Computed values

When PdCoBi₂O₅ (space group P2/m, #10) (gap: HSE06, wavelength: 365, period: 100, width: 30, height: 150) is calculated with r²SCAN+U with the gap of HSE06, with independent particles, the film RI at 365 nm is 2.98 and the imaginary refractive index k of the film at 365 nm is 0.49.

When WTa₃Se₂ (space group P4mm, #99) (gap: HSE06, wavelength: 365, period: 100, width: 30, height: 150) is calculated with r²SCAN, with independent particles, the film RI at 365 nm is 2.75 and the imaginary refractive index k of the film at 365 nm is 2.22.

We ran r²SCAN, with independent particles on CrMn4Cu2Al5Si6 (space group P4mm) (gap: HSE06, wavelength: 365, period: 100, width: 27, height: 150) and found that its film RI at 365 nm is 3.93 and its imaginary refractive index k of the film at 365 nm is 2.40.

We ran r²SCAN with the gap of HSE06, with independent particles on Sn₅Co₇Fe₁₄Ta₁₉Zr₂Sr₈Sb₁₆S₈ (space group Imm2, #44) (gap: HSE06, wavelength: 365, period: 100, width: 30, height: 150) and found that its film RI at 365 nm is 3.14 and its imaginary refractive index k of the film at 365 nm is 2.85.